## Al [Fm-3m], in biaxial tension in (110), equal strains in the plane, free along its normal
r2SCAN results
stiffness of the softest long-wavelength acoustic mode at 8% biaxial strain: 15.4 GPa
stiffness of the softest long-wavelength acoustic mode at 12% biaxial strain: 4.4 GPa

## Rh [Fm-3m], tensile loading in the [100] direction, uniaxial stress state
r2SCAN results
remark: run without spin, though a magnetic state lies lower at the highest stress
minimum acoustic wave modulus ρv_min² (10% strain in tension): 78.6 GPa

## Si [Fd-3m], under a constant hydrostatic pressure of 4 GPa, in shear on (111) along [11-2], other stresses relaxed, stress and strain counted from the hydrostatic state
r2SCAN results
stiffness of the softest long-wavelength acoustic mode at a shear strain of 24.5%: 9.3 GPa

## MoSi2 [I4/mmm], C11b phase, tensile loading in the [001] direction at a fixed hydrostatic pressure of −2 GPa, remaining stresses relaxed, stress and strain measured from the hydrostatically loaded crystal
r2SCAN results
minimum acoustic wave modulus ρv_min² (5% strain in tension): 141.9 GPa
minimum acoustic wave modulus ρv_min² (7.5% strain in tension): 117.3 GPa

## Al2O3 [R-3c], α-Al2O3 structure type, uniaxial deformation normal to the (11-20) plane, no Poisson relaxation
r2SCAN results
minimum acoustic wave modulus ρv_min² (9% strain in tension): 60.2 GPa
minimum acoustic wave modulus ρv_min² (12% strain in tension): 27.6 GPa

## NTi [Fm-3m], [1-10] shear on (110) at fixed hydrostatic p = 8 GPa, other σij relaxed, σ and ε taken with respect to the unsheared state at p
r2SCAN results
stiffness of the softest long-wavelength acoustic mode at a shear strain of 10.5%: 128.5 GPa

## W [Im-3m], in shear on (112) along [11-1], other stresses relaxed
r2SCAN results
remark: past the first instability in r2SCAN
stiffness of the softest long-wavelength acoustic mode at a shear strain of 31.5%: -11.6 GPa

## C [P63/mmc], graphitic structure, in shear on (0001) along [1-100], other stresses relaxed
r2SCAN+rVV10 results
stiffness of the softest long-wavelength acoustic mode at a shear strain of 6.1%: 1.9 GPa

## Pt [Fm-3m], shear plane (110), shear direction [001], remaining stresses zero
r2SCAN results
remark: a lower, probably false magnetic state was set aside
stiffness of the softest long-wavelength acoustic mode at a shear strain of 3.5%: 13.4 GPa

## Si2W [I4/mmm], C11b structure, uniaxial strain perpendicular to (110), in-plane lattice parameters fixed
r2SCAN results
minimum acoustic wave modulus ρv_min² (6% strain in tension): 134.3 GPa
minimum acoustic wave modulus ρv_min² (9% strain in tension): 118.0 GPa

## BN [F-43m], tensile loading in the [110] direction, uniaxial stress state
r2SCAN results
remark: past the first instability in r2SCAN
minimum acoustic wave modulus ρv_min² (15% strain in tension): -19.3 GPa
minimum acoustic wave modulus ρv_min² (17.5% strain in tension): -365.7 GPa

## Cu [Fm-3m], in uniaxial strain normal to (111), lateral lattice held
r2SCAN results
minimum acoustic wave modulus ρv_min² (12% strain in tension): 3.7 GPa
minimum acoustic wave modulus ρv_min² (15% strain in tension): -1.2 GPa

## Ta [Im-3m], in hydrostatic tension
r2SCAN results
remark: past the first instability in r2SCAN
stiffness of the softest long-wavelength acoustic mode at 8% mean linear strain: 20.7 GPa
stiffness of the softest long-wavelength acoustic mode at 14% mean linear strain: 7.3 GPa

## GaN [P63mc], B4 structure, compression ∥ [2-1-10], uniaxial stress state
r2SCAN results
remark: past the first instability in r2SCAN
lowest elastic wave modulus when strained 16% in compression: -5.4 GPa
lowest elastic wave modulus when strained 26% in compression: -117.0 GPa

## NiAl [Pm-3m], in shear on (112) along [-1-11], other stresses relaxed
r2SCAN results
stiffness of the softest long-wavelength acoustic mode at a shear strain of 35%: 15.9 GPa

## Al2Au [Fm-3m], fluorite lattice, pulled along [100], free to deform laterally and in shear
r2SCAN results
remark: past the first instability in r2SCAN
minimum acoustic wave modulus ρv_min² (17.5% strain in tension): -3.6 GPa
minimum acoustic wave modulus ρv_min² (20% strain in tension): -7.8 GPa
minimum acoustic wave modulus ρv_min² (32.5% strain in tension): -24.9 GPa